DFT results

PET-OMat-S (machine-learned potential) predicts that B2 cobalt monoaluminide has a volume of 11.6 Å³ per atom. PBEsol gives In4P3As (Amm2) (+2% uniaxial strain along [001]) a volume of 26.2 Å³ per atom. PBE predicts that cubic cesium thallium bromide CsTlBr3 (Pm-3m, cubic) has a volume of 40.5 Å³ per atom. r²SCAN gives cubic rubidium auride (RbAu) (Pm-3m, cubic) (-3% biaxial strain in the (001) plane) a calculated smallest direct gap of 1.669 eV. PBE gives trigonal intermetallic NiCo2Al3 (P-3m1, trigonal) a volume of 11.8 Å³ per atom. PBE gives cubic germanium antimonide (GeSb) (Fm-3m, cubic) (+1% biaxial strain in the (001) plane) a density of 6.430 g/cm³, a mean distance to the nearest neighbour of 2.905 Å, a shortest distance from Ge to its first shell of neighbours of 2.905 Å, a longest distance from Ge to its first shell of neighbours of 2.940 Å and a strain normal to the (001) plane of -0.209 %. WC gives LiMg2Tl (Fm-3m) a density of states within about 0.2 eV of the Fermi level of 0.304 states/eV per atom and a mean Fermi velocity of 7.412 10⁵ m/s. HSE06@PBE gives orthorhombic bismuth gallium aluminum selenide Bi2Ga2Al2Se9 (Pbam, orthorhombic) a calculated smallest direct gap of 1.325 eV. PBE gives monoclinic rubidium thallium bismuth oxide RbTlBi2O4 (C2, monoclinic) (+2% uniaxial strain along [100], other dimensions held) an energy relative to the unstrained cell of 0.821 meV/atom and a uniaxial stress, positive in tension of 0.660 GPa. EAM (force field) gives monoclinic intermetallic Co2Ni (Cm, monoclinic) a lowest optical phonon at the zone centre (negative if imaginary) of 96.46 cm⁻¹. SevenNet-0 (machine-learned potential) predicts that orthorhombic tin zirconium niobium oxide SnZrNb2O8 (Pmm2, orthorhombic) has a lowest optical phonon at the zone centre (negative if imaginary) of -114.9 cm⁻¹. PBE gives monoclinic ordered PtRuGe0.5Si1.5 (Pm, monoclinic) (+3% biaxial strain in the (001) plane) a calculated band gap of 0.00 eV.